First-principles data

compound & symmetry & system & functional & remark & result \\
\hline
CuRhSnS4 (copper rhodium tin sulfide) & Imma & hole carriers & r2SCAN + SOC & The undoped crystal's own electrons and holes change the coefficient by 10 μV/K or more up to 10¹⁸ per cm³ at 600 K and up to 10¹⁹ at 900 K, and the second set's often at heavier doping and lower temperature too. Those values, of which some even have their sign reversed, hang on the gap, and on giving electrons and holes the same relaxation time. r2SCAN usually makes a gap too narrow. HSE06 gives these bands a gap of 1.55 eV & maximum PF/τ at room temperature with a Seebeck coefficient of at least 100 μV/K in magnitude 10 ×10¹⁰ W/(m K² s) \\
SrSnO3 (strontium tin oxide) & Imma & conduction-band electrons & r2SCAN + SOC & - & highest power factor normalised by the relaxation time at room temperature 2.4 ×10¹⁰ W/(m K² s); highest power factor normalised by the relaxation time at 600 K 6.7 ×10¹⁰ W/(m K² s); highest power factor normalised by the relaxation time at 900 K 12 ×10¹⁰ W/(m K² s) \\
SmCdGa & P-62m & holes & r2SCAN + SOC & The undoped crystal's own electrons and holes change the coefficient by 10 μV/K or more up to 10²⁰ per cm³ at 300 K, up to 10²¹ at 600 K and up to 10²¹ at 900 K, and the second set's often at heavier doping and lower temperature too. Those values, of which some even have their sign reversed, hang on the overlap, and on giving electrons and holes the same relaxation time. r2SCAN can close a real gap. In the DFT code and without spin-orbit coupling, HSE06 gives these bands no gap & highest power factor normalised by the relaxation time at room temperature 3.9 ×10¹⁰ W/(m K² s); highest power factor normalised by the relaxation time at 600 K 7.5 ×10¹⁰ W/(m K² s); highest power factor normalised by the relaxation time at 900 K 7.6 ×10¹⁰ W/(m K² s) \\
Ca2ZrO4 & Pbam & electrons & r2SCAN + SOC & - & maximum PF/τ at room temperature with a Seebeck coefficient of at least 100 μV/K in magnitude 5.4 ×10¹⁰ W/(m K² s) \\
LiBa2ReN4 (lithium barium rhenium nitride) & P2_1/m & hole carriers & HSE06 + SOC & - & highest power factor normalised by the relaxation time at room temperature 11 ×10¹⁰ W/(m K² s); highest power factor normalised by the relaxation time at 600 K 16 ×10¹⁰ W/(m K² s); highest power factor normalised by the relaxation time at 900 K 17 ×10¹⁰ W/(m K² s) \\
sulvanite-type TaCu3Te4 & - & hole carriers & HSE06 + SOC & - & highest power factor normalised by the relaxation time at room temperature 5.3 ×10¹⁰ W/(m K² s); highest power factor normalised by the relaxation time at 600 K 17 ×10¹⁰ W/(m K² s); highest power factor normalised by the relaxation time at 900 K 31 ×10¹⁰ W/(m K² s) \\
LaCuOSe & P4/nmm & holes & r2SCAN + SOC & - & highest power factor normalised by the relaxation time at room temperature 8.0 ×10¹⁰ W/(m K² s); highest power factor normalised by the relaxation time at 600 K 21 ×10¹⁰ W/(m K² s); highest power factor normalised by the relaxation time at 900 K 31 ×10¹⁰ W/(m K² s) \\
Heusler InAg2Li & - & hole carriers & r2SCAN + SOC & The undoped crystal's own electrons and holes change the coefficient by 10 μV/K or more up to 10²¹ per cm³ at 300 K, up to 10²¹ at 600 K and up to 10²¹ at 900 K, and the second set's often at heavier doping and lower temperature too. Those values hang on the overlap, and on giving electrons and holes the same relaxation time. r2SCAN can close a real gap & highest power factor normalised by the relaxation time at room temperature 0.0059 ×10¹⁰ W/(m K² s); highest power factor normalised by the relaxation time at 600 K 0.022 ×10¹⁰ W/(m K² s); highest power factor normalised by the relaxation time at 900 K 0.051 ×10¹⁰ W/(m K² s) \\